With WC, we obtain for zinc-blende BeS (space group F-43m) (+2% (111) biaxial strain, out-of-plane dimension fixed) an energy difference ΔE with respect to the unstrained lattice of 7.940 meV/atom and a direction-averaged in-plane stress σ_ip (positive for tension) of 4.556 GPa.
Calculations on zinc-blende ZnS ((110)-plane biaxial strain: +1.6%) with PET-MAD-S 1.6 (machine-learned potential) yield an energy difference ΔE with respect to the unstrained lattice of 4.374 meV/atom and a direction-averaged in-plane stress σ_ip (positive for tension) of 2.223 GPa.
Calculations on AlB2-type ScZn2 ((0001)-plane biaxial strain: -2%) with PET-OMat-S (machine-learned potential) yield an energy difference ΔE with respect to the unstrained lattice of 8.151 meV/atom and a direction-averaged in-plane stress σ_ip (positive for tension) of -3.844 GPa.
With PET-OMAD-S (machine-learned potential), we obtain for MgZn2S2Te (space group Imm2) (-2.4% uniaxial strain along [100], other dimensions held) an energy difference ΔE with respect to the unstrained lattice of 4.313 meV/atom and a uniaxial stress σ (positive in tension) of -2.540 GPa.